CaAg₂Sn (Pmmn, #59) | DFT-r2SCAN | plasma frequency 3.00 eV | rms Fermi velocity 6.02 ×10⁵ m/s | resistivity times mean free path 35.1 ×10⁻¹⁶ Ω m² | lowest plasma frequency 2.68 eV | highest plasma frequency 3.43 eV | resistivity times mean free path along best axis 29.1 ×10⁻¹⁶ Ω m²
Sc4NbRh5 (P4/mmm) | DFT-r2SCAN | plasma frequency 4.26 eV | rms Fermi velocity 4.45 ×10⁵ m/s | resistivity times mean free path 13.1 ×10⁻¹⁶ Ω m² | lowest plasma frequency 3.82 eV | highest plasma frequency 5.03 eV | resistivity times mean free path along best axis 10.3 ×10⁻¹⁶ Ω m²
Ta8Fe (I4/mmm) | DFT-r2SCAN | plasma frequency 4.64 eV | rms Fermi velocity 3.69 ×10⁵ m/s | resistivity times mean free path 9.20 ×10⁻¹⁶ Ω m² | lowest plasma frequency 3.45 eV | highest plasma frequency 6.39 eV | resistivity times mean free path along best axis 4.82 ×10⁻¹⁶ Ω m²
NiAgIn₄ (P4/mmm, #123) | DFT-r2SCAN | plasma frequency 6.85 eV | rms Fermi velocity 10.5 ×10⁵ m/s | resistivity times mean free path 11.3 ×10⁻¹⁶ Ω m² | lowest plasma frequency 6.20 eV | highest plasma frequency 7.15 eV | resistivity times mean free path along best axis 10.5 ×10⁻¹⁶ Ω m²
Lu₆FeSb₂ (P-62m, #189) | DFT-r2SCAN | plasma frequency 2.00 eV | rms Fermi velocity 2.62 ×10⁵ m/s | resistivity times mean free path 34.5 ×10⁻¹⁶ Ω m² | lowest plasma frequency 1.92 eV | highest plasma frequency 2.16 eV | resistivity times mean free path along best axis 29.3 ×10⁻¹⁶ Ω m²
NbMn₄Ru (F-43m, #216) | DFT-r2SCAN | plasma frequency 2.19 eV | rms Fermi velocity 1.63 ×10⁵ m/s | resistivity times mean free path 18.5 ×10⁻¹⁶ Ω m²
SrNi₉P₅ (P6₃/mmc, #194) | DFT-r2SCAN | plasma frequency 2.46 eV | rms Fermi velocity 2.37 ×10⁵ m/s | resistivity times mean free path 20.6 ×10⁻¹⁶ Ω m² | lowest plasma frequency 1.73 eV | highest plasma frequency 2.75 eV | resistivity times mean free path along best axis 17.1 ×10⁻¹⁶ Ω m²
BiPdTe (P2₁3, #198) | r2SCAN+rVV10 | plasma frequency 3.48 eV | rms Fermi velocity 5.00 ×10⁵ m/s | resistivity times mean free path 21.6 ×10⁻¹⁶ Ω m²
MgIn₄Sn (C2/c, #15) | DFT-r2SCAN | plasma frequency 6.53 eV | rms Fermi velocity 9.95 ×10⁵ m/s | resistivity times mean free path 12.2 ×10⁻¹⁶ Ω m² | lowest plasma frequency 6.30 eV | highest plasma frequency 6.92 eV | resistivity times mean free path along best axis 11.1 ×10⁻¹⁶ Ω m²
Rb2Mg3ScF12 (R-3m) | DFT-r2SCAN | plasma frequency 0.67 eV | rms Fermi velocity 0.69 ×10⁵ m/s | resistivity times mean free path 79.6 ×10⁻¹⁶ Ω m² | lowest plasma frequency 0.18 eV | highest plasma frequency 0.81 eV | resistivity times mean free path along best axis 54.8 ×10⁻¹⁶ Ω m²
AcMgHgH (P4/nmm, #129) | DFT-r2SCAN | plasma frequency 4.63 eV | rms Fermi velocity 6.19 ×10⁵ m/s | resistivity times mean free path 14.6 ×10⁻¹⁶ Ω m² | lowest plasma frequency 2.88 eV | highest plasma frequency 5.29 eV | resistivity times mean free path along best axis 11.1 ×10⁻¹⁶ Ω m²
Cu₂TaSe₄ (P-42m, #111) | r2SCAN+rVV10 | plasma frequency 1.69 eV | rms Fermi velocity 2.15 ×10⁵ m/s | resistivity times mean free path 40.2 ×10⁻¹⁶ Ω m² | lowest plasma frequency 1.67 eV | highest plasma frequency 1.71 eV | resistivity times mean free path along best axis 36.1 ×10⁻¹⁶ Ω m²
BaLaRh₄ (F-43m, #216) | DFT-r2SCAN | plasma frequency 4.08 eV | rms Fermi velocity 4.24 ×10⁵ m/s | resistivity times mean free path 13.5 ×10⁻¹⁶ Ω m²
Ca₄Au₃Sn (Pmm2, #25) | DFT-r2SCAN | plasma frequency 3.56 eV | rms Fermi velocity 5.20 ×10⁵ m/s | resistivity times mean free path 22.0 ×10⁻¹⁶ Ω m² | lowest plasma frequency 2.47 eV | highest plasma frequency 4.52 eV | resistivity times mean free path along best axis 14.3 ×10⁻¹⁶ Ω m²
Y2Mg3Au4 (P-3m1) | DFT-r2SCAN | plasma frequency 4.69 eV | rms Fermi velocity 5.69 ×10⁵ m/s | resistivity times mean free path 14.0 ×10⁻¹⁶ Ω m² | lowest plasma frequency 3.91 eV | highest plasma frequency 5.03 eV | resistivity times mean free path along best axis 12.3 ×10⁻¹⁶ Ω m²
AuSn₃ (I-42m, #121) | DFT-r2SCAN | plasma frequency 4.02 eV | rms Fermi velocity 6.14 ×10⁵ m/s | resistivity times mean free path 20.7 ×10⁻¹⁶ Ω m² | lowest plasma frequency 3.09 eV | highest plasma frequency 5.42 eV | resistivity times mean free path along best axis 12.5 ×10⁻¹⁶ Ω m²